Simulation summary

Crystal; Space group; Case; Functional; Remark; Result
monoclinic zirconia; P2₁/c; Hᵢ–Ta_{Zr}, charge -1, spin 1/2, about C1 symmetry, nucleus: O with 3 Zr at 2.14 to 2.23 Å and 1 Ta at 2.23 Å, 2.23 Å from the atom with the most spin; PBEsol on HSE06 geometries; -; "Fermi contact hyperfine coupling a_iso of ¹⁷O 0.45 MHz; anisotropic part b of the ¹⁷O hyperfine interaction (A∥ = a_iso + 2b) -2.97 MHz; ¹⁷O quadrupole coupling constant -1.45 MHz; spin density integrated over the atom's Voronoi cell 0.030 electrons"
amorphous HfO₂ surface with F at an areal density of 6.7 atoms/nm²; -; intact adsorbed WF6, adsorption density 0.84 nm⁻²; r²SCAN on r²SCAN+rVV10 geometries; "one small patch, and a learned potential made the glass; the surface is metastable, as it has a lower form; a bond of the surface opens"; adsorption-induced vacuum level shift ΔE_vac (relative to the surface without adsorbate) 0.94 eV
a-In₂O₃; -; "O atom (of a hydroxyl; neighbours In at 2.22 Å (which has 6 O), In at 2.24 Å (4 O), In at 2.46 Å (6 O); H at 1.004 Å; 1.0 Å from the defect) at interstitial H (charge -1; as a hydroxyl; nearest metals In at 2.5 Å, In at 2.6 Å, In at 2.7 Å, In at 2.8 Å and In at 2.9 Å)"; LAK on r²SCAN geometries; "such values missed their lab check; a learned potential made the glass; it may ionize in a larger cell; metals trap two of the electrons, and in HSE06 such forms are almost never as stable as charge +1; includes a lasting rearrangement of the glass"; "¹⁷O QCC (C_Q) -4.01 MHz; electric-field-gradient (EFG) asymmetry η 0.14"
rearranged form of amorphous Si3N4 with NH2 and NH; -; one impact of a neutral 50 eV Ar atom, incident at 55° from the normal, on a line that passes 1.34 Å from H 2.4 Å below the top and 1.36 Å from N 3.0 Å below the top, slab at 0 K; PBEsol molecular dynamics; "not checked against measurements; one trajectory, not a mean; a learned potential made the glass"; "maximum depth d_max of Ar below the topmost host atom (negative above it) 2.01 Å; largest recoil energy over all atoms of the slab 7.18 eV"
dissociation of adsorbed AlF₂I into AlF₂* and I* on Al-terminated ZrAl₃(110) (D0₂₃ structure); -; -; rev-vdW-DF2; this method puts whole depositions too far uphill; energy change of the surface reaction, each species adsorbed on its own 0.01 eV
bond scission in CH₃I* yielding CH₃* + I* on Si-terminated HfSi(210) (axes chosen so that b < c < a); -; -; rev-vdW-DF2; -; "transition-state C–I bond length for the bond being broken 2.64 Å; magnitude of the imaginary frequency at the transition state in the rigid-slab approximation 321 1/cm; q_Bader(ads) at the TS -0.37 e; zero-point energy correction to the forward activation energy -0.06 eV"
substitutional F at the O site in low-density amorphous InGaZnO₄ (ρ = 5.24 g/cm³); -; at an O site with original bond lengths of 1.81 and 1.86 Å (Ga–O) and 2.00 Å (Zn–O); r²SCAN; "a learned potential made the glass; not checked against measurements; one site in one model"; Fermi level, counted upwards from the conduction band minimum, at which the ion takes two electrons and parts into a neutral O vacancy and a distant ion (charge +1) 0.59 eV
P-substituted Si dangling-bond center (two C and one N back-bond neighbors) near the interface of nitrided SiO₂ with the (112̄0) face of 4H-SiC; -; interface 1, 0.7 Å inside the 4H-SiC; HSE; one site in one model; "integrated spin density in charge state -2 0.00 μ_B; minimum bond length at the P atom (P–C bond), charge state -2 1.908 Å; q_IAO(P), charge state -2 0.08 e"
cubic diamond (carbon); -; S_{C}, spin state with total moment 1 μB for defect charge +1 and 0 μB for defect charge 0; HISS; "other motions may carry the capture; such barriers missed their lab check, and real ones can be far lower"; activation barrier for capture of an electron at charge +1, Marcus model 0.47 eV
zinc blende aluminum phosphide; -; Oᵢ, charge state q = 0; r²SCAN + T-matrix; "not checked against measurements; rough, as an atom is too loosely held to be harmonic; its structure depends on the supercell's size"; lowest phonon resonance frequency (sharp or broad resonance) in the scattering phase shifts 0.47 THz
hydroxylated MgO(111) at a bridging-OH coverage of 13.1 per nm²; -; "band of the rock of CH3 bonded to N (the highest in wavenumber of 3 such; 3 modes per cell) at the reacting site after the step O-H* + Hf(NMe2)4 → O-Hf(NMe2)3* + HNMe2, cell covering 0.9 square nanometres"; r²SCAN+rVV10; "not checked against measurements; the product may have lower forms"; surface-normal component of the infrared intensity per cell 12 km/mol
non-crystalline In-Zn oxide of metal composition In:Zn = 5:1; -; "In atom (bonded to 6 O; to 5 O without the defect; 2.80 Å from the defect) at interstitial H (charge +1; as a hydroxyl; nearest metals Zn at 2.5 Å, Zn at 2.5 Å, In at 2.7 Å, In at 2.7 Å and In at 2.8 Å)"; r²SCAN; "such values missed their lab check, which had only other elements; a learned potential made the glass"; "¹¹⁵In quadrupolar coupling constant C_Q 178 MHz; electric-field-gradient (EFG) asymmetry η 0.82"
SiO₂ (amorphous, dried, strained and exposed Si, free OH: 1.4/nm²); -; "C atom (bonded to H, 2 C and Mo; one of 12 alike) of intact adsorbed Mo(C6H6)2, adsorption density 0.69 nm⁻²"; HSE06 ΔSCF on r²SCAN+rVV10 geometries; "not checked against measurements; one small patch, and a learned potential made the glass; the surface is metastable, as it has a lower form"; core-level C 1s binding-energy shift (relative to C bonded to H, 2 C and Mo in gaseous Mo(C6H6)2) 1.23 eV
Cd-substituted ZnS in the zinc blende structure, with a Cd cation site fraction of 25%; -; fully relaxed, single Zn₃₆Cd₁₂S₄₈ SQS; HSE06 on r²SCAN+rVV10 geometries; not checked against measurements; total energy relative to the wurtzite structure -0.3 meV per formula unit
otherwise H-covered Si0.5Ge0.5(001)-2×1; -; band of the antisymmetric deformation of GeH3 bonded to Si (4 modes per cell) at the reacting site after the step Ge2H6(g) → GeH3* + GeH3* (at the two atoms of one dimer (bare Si and bare Si)), 2.5 nm² cell; GGA-PBEsol; the product may have lower forms; intensity-weighted mean harmonic frequency 842 1/cm
reaction 27/2 ScSi(s) + Sc(acac)3(g) → 2 Sc2O3(s) + 21/2 ScH2(s) + 27/2 SiC(s) + 3/2 C(s); -; acac: acetylacetonate; RPBE//rev-vdW-DF2; this method missed its lab check, putting depositions too far uphill; "ZPE-uncorrected reaction energy (electronic energies only) -14.41 eV; reaction free energy at 200 °C with each gas at 1 bar -13.25 eV; reaction free energy at 300 °C with each gas at 1 bar -12.54 eV; reaction free energy at 400 °C with each gas at 1 bar -11.85 eV"
wurtzite aluminum nitride; -; Hᵢ–Li_{Al}, charge -1, C3v symmetry, atom: the defect's Li, with 1 H, 4 N and 3 Al as neighbours; r²SCAN; -; "ωE (stiffest axis, all other atoms clamped) 586 1/cm; single-atom vibrational frequency along the axis of intermediate stiffness with all other atoms frozen 579 1/cm; Einstein wavenumber along the softest principal axis (all other atoms fixed) 445 1/cm"
non-crystalline Ga-Zn oxide of metal composition Ga:Zn = 1:1; -; "Ga atom (with a share of the trapped electrons; neighbours O at 1.87, 1.93 and 1.98 Å; nearest metal Ga at 2.47 Å; 1.66 Å from the defect) at an O vacancy holding one H (charge -1; as H on metal; the missing O was bonded to 2 Ga and 2 Zn; nearest metals Ga at 1.1 Å, Ga at 1.7 Å, Zn at 2.3 Å, Zn at 2.4 Å and Zn at 3.5 Å)"; HSE06 ΔSCF on r²SCAN geometries; "not checked against measurements; a learned potential made the glass; metals trap two of the electrons; without the cell's charged background, about 0.2 eV higher per unit of positive charge"; Ga 2p chemical shift in binding energy, referenced to the average of all Ga sites in the defect-free film -0.37 eV
gas-phase dissociative electron attachment e⁻ + CrCp(NH2) → Cr(NH2) + Cp⁻; -; -; PBE0-D3(BJ)//ωB97X-D3(BJ); not checked against measurements; thermodynamic threshold energy at 0 K 1.68 eV
parallel bilayer of H-WTe2 on GaS in AbbA CaC stacking; -; atomic planes listed from the bottom, A/B/C for anions, layers strained to share one in-plane unit cell; rev-vdW-DF2; "not checked against measurements; sensitive to the choice of valence shells"; "energy relative to AbbA BcB stacking -14.8 meV per unit cell; vertical distance between the nearest atomic planes of adjacent layers 3.273 Å"
pristine Ge(100) in the p(2×2) asymmetric-dimer structure; -; etch step COF2(g) → COF (on 1 Ge) + F (on 1 Ge) (COF2 breaking its C-F bond), computational cell spanning 1.28 nm² in the surface plane; HSE06-D3(BJ)//r²SCAN+rVV10; "its k-points omit Γ, so the gap may be too wide; the saddle covers only a later part of the step"; theoretical gap between the highest occupied and lowest unoccupied levels of the thin slab at the TS, including surface states 1.01 eV
the first intermediate in the aqueous cleavage of the Ta-O bond of TaO(OH)2-OTaO(OH)2 (a cluster model of Ta2O5) by HF2⁻; -; "1 further explicit water, etchant at 1 mol/L, a path on which the metal first binds the new group; at this point: with the bond whole and a new group other than water on the metal"; ωB97M-V/SMD//B3LYP-D4; -; "WBI of the Ta–O bond to the leaving group 0.98; IAO atomic charge at the Ta centre 2.08 e; net atomic charge of the leaving O from IAO population analysis -0.82 e; Wiberg bond index (WBI) for the new Ta-F bond 0.62"
single Nb atom on free-standing ML h-BN with an N-rich 5-7 tilt grain boundary (N-N bonds, misorientation 21.8°); -; -; HSE06+rVV10 on r²SCAN+rVV10 geometries; the same calculation in r2SCAN+rVV10 missed its lab check; "binding energy at the most stable site, relative to the free atom (positive = bound) 3.06 eV; energy relative to an adatom on the pristine sheet at its deepest site -2.14 eV"
clean Co(0001) surface; -; "surface Co atom (bonded to H and 9 Co, and to B of the adsorbate; 0.1 Å above the adsorbate-free surface's top heavy atom; one of 2 alike) beside the adsorbed product of the step B2H6 → H* + B2H5* (B2H6 dissociates at its B-H bond), adsorption density 1.19 nm⁻²"; PBEsol ΔSCF on r²SCAN+rVV10 geometries; "its lab check passed, but had no case like this; its calibration, in a metal, may not carry over; the product may have lower forms; about the mean of a spin-split line"; Co 2p3/2 binding energy (referenced to the Fermi level, calibrated to one measured line) 778.22 eV